{"compound": "Cd₃InGaSnO₈", "space_group": "Cm", "method": "LDA", "remark": "doubtful", "harmonic average of the effective mass of holes over crystal directions [m_0]": 1.433}
{"compound": "InGaSc2O6", "space_group": "Cm", "method": "GGA-PBEsol", "harmonic average of the effective mass of holes over crystal directions [m_0]": 2.277}
{"compound": "HfPtS4", "space_group": "P2/m", "method": "optB88-vdW", "remark": "doubtful: the cell's symmetry or starting geometry may have kept it from a lower structure", "harmonic average of the effective mass of holes over crystal directions [m_0]": 0.611}
{"compound": "Mg₂CdZn₃O₆", "space_group": "Cm", "method": "GGA-PBEsol", "remark": "doubtful", "harmonic average of the effective mass of holes over crystal directions [m_0]": 0.593}
{"compound": "Al₅PAs₄", "space_group": "R3m", "method": "GGA-PBE", "harmonic average of the effective mass of holes over crystal directions [m_0]": 0.261, "G_Hill [GPa]": 41.17, "polycrystalline Young's modulus (Hill) [GPa]": 103.3, "C11 [GPa]": 132.6, "C12 [GPa]": 43.00}
{"compound": "In3GaAlPAs4", "space_group": "Cm", "method": "GGA-PBEsol", "remark": "doubtful: the gap is so narrow that the bands may be inverted", "harmonic average of the effective mass of holes over crystal directions [m_0]": 0.052}
{"compound": "Ga₃Al₂As₄P", "space_group": "Cm", "method": "LDA", "harmonic average of the effective mass of holes over crystal directions [m_0]": 0.172, "E_mix (ref. Ga₃Al₂P₅ and Ga₃Al₂As₅, both Cm) [meV atom⁻¹]": 4.867}
{"compound": "Cd₂MgZnTe₄", "space_group": "P-42m", "method": "r²SCAN", "harmonic average of the effective mass of holes over crystal directions [m_0]": 0.281}
{"compound": "Hf₃ZrS₄Se₄", "space_group": "P3m1", "method": "PBE+D3(BJ)", "harmonic average of the effective mass of holes over crystal directions [m_0]": 0.291}
{"compound": "Hf2ZrSnO8", "space_group": "Pm", "method": "GGA-PBE", "remark": "doubtful", "harmonic average of the effective mass of holes over crystal directions [m_0]": 1.487}
{"compound": "SnZnSe2", "space_group": "R3m", "method": "PBE+D3(BJ)", "harmonic average of the effective mass of holes over crystal directions [m_0]": 0.270}
{"compound": "Zn₂HfGeO₆", "space_group": "R3", "method": "mBJ", "harmonic average of the effective mass of holes over crystal directions [m_0]": 3.506}
{"compound": "SnGe3Si8", "space_group": "P1", "method": "GGA-PBEsol", "harmonic average of the effective mass of holes over crystal directions [m_0]": 0.166, "max. Γ phonon freq. (computed cell) [cm^-1]": 501.6, "E_mix (ref. GeSi₂ and SnSi₂, both C2/m) [meV atom⁻¹]": 8.344}
{"compound": "Pb₂AlTaO₆", "space_group": "Fm-3m", "method": "revPBE", "harmonic average of the effective mass of holes over crystal directions [m_0]": 0.487, "G_Hill [GPa]": 84.13, "polycrystalline Young's modulus (Hill) [GPa]": 215.4, "C11 [GPa]": 244.3, "C12 [GPa]": 122.6, "C44 [GPa]": 104.5}
{"compound": "WMoS2Te2", "space_group": "Cm", "method": "rVV10", "harmonic average of the effective mass of holes over crystal directions [m_0]": 1.821, "G_Hill [GPa]": 25.44, "polycrystalline Young's modulus (Hill) [GPa]": 64.00, "polycrystalline Poisson's ratio ν (Hill average)": 0.258}
{"compound": "HfGeO4", "space_group": "P2/c", "method": "optB88-vdW", "remark": "doubtful", "harmonic average of the effective mass of holes over crystal directions [m_0]": 2.574}